DFT results

Q: What does r2SCAN+rVV10 give for Nb3As4 (space group I-43d)?
A: The magnetic moment per atom is 0.0 μ_B/atom.

Task: estimate the r2SCAN result for ScTi2N2 (space group Immm).
Answer: magnetic moment per atom 0.0 μ_B/atom

Task: estimate the r2SCAN+rVV10 result for Zn3AlSb3 (space group P-4m2).
Answer: magnetic moment per atom 0.0 μ_B/atom

Q: What does r2SCAN+rVV10 give for AlZrMoS5 (space group Pca21)?
A: The magnetic moment per atom is 0.0 μ_B/atom.

Task: estimate the r2SCAN+U result for Mn5O8 (space group C2/m).
Answer: magnetic moment per atom 0.0 μ_B/atom

Task: estimate the r2SCAN+rVV10 result for NbNi3P3 (space group Cmcm).
Answer: magnetic moment per atom 0.0 μ_B/atom

Q: What does r2SCAN+U+rVV10 give for FeReF7 (space group P-1)?
A: The magnetic moment per atom is 0.0 μ_B/atom.

Task: estimate the r2SCAN result for Co3C2 (space group P-3m1).
Answer: magnetic moment per atom 1.1 μ_B/atom